crystal; space group; system; functional; remark; mean electron effective mass [m_e]
MoW2Te2SSe3; -; 2D form, both in-plane lattice constants changed by +0.75%; PBEsol; -; 0.43
MnCdSe2; Cm; uniaxial strain ε = +2.25% along [001]; r²SCAN; -; 0.18
SrPbZrSnO6; I-4; -; PBE; -; 0.43
Sc2GeHfO7; Cm; +2% equibiaxial strain in (001), other strain components zero; PBE; -; 1.70
NbCr3Li2O8; R-3m; -; PBE; not the ground state; 0.93
SnSi5Ge6; C2; +2% biaxial strain in the (010) plane, other dimensions held; GFN1-xTB (tight binding); -; 0.40
Zr2SrBaO6; P4/mmm; -1.5% equibiaxial strain in (001); LDA; -; 0.46
AlFeBi2O6; R3; -; BLYP; doubtful; 5.54
Sn3ZrS8; R-3m; +0.75% equibiaxial strain in (0001); PBE; doubtful; 0.18
ordered Ge0.125Si0.875C; P3m1; uniaxial strain ε = -1% along [0001]; PBEsol; -; 0.35
Ti2Li4SiGeO10; P-4m2; +1.2% equibiaxial strain in (001); PBEsol; -; 2.29
hexagonal InGaO3; P63/mmc; -; PBE; -; 0.19
V2Sn3O8; -; 2D form; PBE; -; 1.29
CdZn3Se2Te2; Pm; at 1.5 GPa; LDA; -; 0.08
PtCs2C2; P-3m1; -; r²SCAN; -; 0.34
Hf2LaKO6; P4/mmm; -; PBE; -; 0.56
Sc2O3; R-3c; at 4 GPa; PBE; -; 1.67
RbO4I; F-43m; -; PBE; -; 0.64
Pb2CdMgO4; Pm; under +1.8% shear between [001] and [010]; mBJ; -; 0.65
CuLaOSe; P4/nmm; -0.5% equibiaxial strain in (110); LDA (VWN); -; 0.56
Zn2CaPAs; P3m1; -; PBEsol; -; 0.31
In2AlP2As; Imm2; -; PBEsol; -; 0.08
Ga2BN3; R3; -; PBEsol; -; 0.33
SnHfSi2O8; Cmmm; -; PBE; -; 0.36